Calculated properties

ωB97X-D3(BJ) run on saddle point for the gas-phase PtF6 + CH3CH2OH → Pt(CH3CH2O)F5 + HF protonolysis reaction, triplet path, step 2 of 2 finished: absolute value of the imaginary frequency = 122 1/cm, Σq_Hirshfeld (atoms of reactant 1) = -0.27 e, α minus β electron population on the first reactant's atoms = 0.99
r2SCAN+rVV10 run on α-cristobalite SiO2(101) with 4.9 single silanols per nm², reaction O-AlEt(OH)* + H2O → O-Al(OH)2* + C2H6 (co-reactant's ligand exchange; following O-H* + AlEt3 → O-AlEt2* + C2H6 and then O-AlEt2* + H2O → O-AlEt(OH)* + C2H6; the grafted Al is bonded to one O and one OH of the surface), 1.63 nm² cell (remark: includes a rearrangement of the surface) finished: change in zero-point energy upon adsorption, before any reaction = 0.12 eV
RPBE//r2SCAN+rVV10 run on N-covered Ir(100) at a coverage of 13.6 N atoms/nm², starting from the clean surface, reaction NH3(g) → N(surface) + 3/2 H2(g), 1.18 nm² cell (remark: r2SCAN+rVV10 missed its lab check; a rebuilt layer, which a real surface needn't reach) finished: average ΔE of reaction over the coverage range from zero to the present coverage = 1.63 eV
HSE06 ΔSCF on r2SCAN geometries run on amorphous indium-gallium oxide (3:1 In:Ga), O atom (of a hydroxyl; neighbours In at 2.18 Å (which has 6 O), In at 2.20 Å (6 O), In at 2.24 Å (6 O); H at 1.022 Å; 1.02 Å from the defect) at interstitial H (charge +1; as a hydroxyl; nearest metals In at 2.4 Å, In at 2.4 Å, In at 2.8 Å, In at 2.9 Å and In at 2.9 Å) (remark: a learned potential made the glass; without the cell's charged background, about 0.2 eV higher per unit of positive charge) finished: O 1s core-level shift (CLS) from the mean O binding energy in the pristine film = 1.17 eV
PBEsol ΔSCF on r2SCAN+rVV10 geometries run on Ru(0001), with a quarter layer of O in hcp hollows (2×2), O atom (bonded to H and Si, and to Ru of the surface; donating an H bond to O) of intact adsorbed SiMe3(OH), coverage 0.99 per nm² (remark: its lab check passed, but had no case like this) finished: O 1s core-level binding energy relative to EF (calibrated against one experimental peak) = 532.32 eV
rev-vdW-DF2//r2SCAN+rVV10 run on Si0.5Ge0.5(100)-(2×1), with one H on each dimer atom, etch step (*Ge)(*Si)SiF2 + HF(g) + H2O(g) → (*Ge)SiF3 + *SiH + H2O(g) (HF breaking the Si-Si back bond, with H2O as the proton's relay; once the site has reacted with 1 HF), at the Si that starts bonded to F at 1.60, F at 1.61, Si at 2.35 and Ge at 2.39 Å, whose 2.35 Å bond breaks, 1.22 nm² cell (remark: not checked against measurements; one random arrangement of the alloy) finished: pre-reaction coadsorption energy of the two molecules (negative values indicate binding) = -0.76 eV, energy of the separated products relative to the separated reactants = -1.12 eV, final-state energy relative to the separated reactants (products still adsorbed) = -1.23 eV, desorption energy of the gas-phase product = 0.10 eV
r2SCAN+rVV10 run on bare Si(001) slab with the (2×1) reconstruction, band of the antisymmetric Si-C stretch of C bonded to four Si (the higher in wavenumber of 2 such; one mode per cell) at the reacting site after the step Si2H6(g) → Si2H5* + H* (at the two atoms of one dimer (bare Si and bare C)), 2.4 nm² cell (remark: not checked against measurements; the product may have lower forms; less sure, as it couples to atoms that were held) finished: IR band intensity per simulation cell (electric field along the surface normal) = 0.0 km/mol
ωB97M-V/SMD//B3LYP-D4 with 12 explicit outer waters and a learned potential's vibrations run on the aqueous conversion of [Sn(C2H8NO)2(OH)2]²⁺ (seesaw, singlet, ligand bound by 2 alcohol OH, protonated at amine N ×2 and coordinated alcohol O ×2) to [Sn(C2H7NO)2]²⁺ (seesaw, singlet, ligand bound by 2 alcohol OH and 2 amine N, protonated at coordinated alcohol O ×2), balanced by liquid water; ligand, in any protonation state: ethanolamine (remark: not checked against measurements; unsure by about 10 kJ/mol) finished: ΔG° at 25 °C = 17.0 kJ/mol